Within PET-OMat-S (machine-learned potential), Ni2AuSn (space group I4/mmm) is found to have a heat of formation of -0.1 eV atom⁻¹.
Within SCAN, monoclinic scandium gallium aluminum arsenide Sc3Ga4AlAs8 (space group Pm) (remark: doubtful: it includes the strain energy of another functional's geometry) is found to have a heat of formation of -0.6 eV atom⁻¹.
Experiment gives AgCNS (C2/c) a formation enthalpy of 21 kcal/mol. Within MS0, monoclinic AgCNS (space group P21/m) (remark: doubtful: it includes the strain energy of another functional's geometry) is found to have a heat of formation of 0.3 eV atom⁻¹.
Within HSE06 hybrid DFT, Ga4AlP3As2 (space group R3m) is found to have a heat of formation of -0.5 eV atom⁻¹.
Within DFT (PBEsol), Au3Ag4Sn2 (space group C2/m) is found to have a heat of formation of -0.1 eV atom⁻¹.
Within r2SCAN meta-GGA, triclinic AlGaLi2SeTe3 (space group P1) is found to have a heat of formation of -0.9 eV atom⁻¹.
Within r2SCAN meta-GGA, orthorhombic magnesium vanadium oxide MgVO3 (space group Cmcm) is found to have a heat of formation of -2.9 eV atom⁻¹.
Within DFT (PBEsol), monoclinic cesium rubidium rhodium oxide Cs2Rb2RhO4 (space group Cm) is found to have a heat of formation of -1.2 eV atom⁻¹.
Within DFT-LDA, triclinic As3Cd2GePSi (space group P1) is found to have a heat of formation of -0.1 eV atom⁻¹.
Within DFT-LDA, tetragonal Co-Ni-Al compound Co2NiAl (space group I-4m2) is found to have a heat of formation of -0.3 eV atom⁻¹.
hexagonal CNb2P (space group P63/mmc) was studied in r2SCAN meta-GGA, where its heat of formation equals -0.9 eV atom⁻¹.
Fe3Ga2Ge4 (space group Cmcm) was studied in r2SCAN meta-GGA (remark: doubtful), where its heat of formation equals 0.1 eV atom⁻¹.